Computed values

[DFT-r2SCAN] Hf₃Ti₂Ga₃ (P6₃/mcm): energy of formation = -0.56 eV per atom
[DFT-HSE06] lead bismuth oxybromide (PbBiO₂Br) (P4/mmm): theoretical band gap = 1.39 eV [experiment: PbBiO2Br (I4/mmm): band gap = 2.47 eV]
[DFT-r2SCAN] K2CuNbSe4 (Fddd): theoretical least direct gap = 1.71 eV
[r²SCAN, from the elastic constants] NiV3S6 (P1): longitudinal sound speed of a polycrystal = 5.69 km/s, shear sound speed of a polycrystal = 3.39 km/s, Debye temperature from the elastic constants = 435 K
[r²SCAN+U] LiCoScF6 (P312): theoretical band gap = 4.02 eV
[r²SCAN+U] FeS₂O₆F₂ (P1̄): theoretical band gap = 3.34 eV
[r²SCAN+rVV10] Li₂Al₂SeSCl₄ (Cc): density = 2.34 g/cm³, energy above competing phases = 13 meV/atom, cohesive energy = 3.89 eV/atom
[PBE force theorem, mean field] Mn₂RhPt (Fm3̄m), transition: Curie: mean-field Curie temperature by the force theorem = 287 K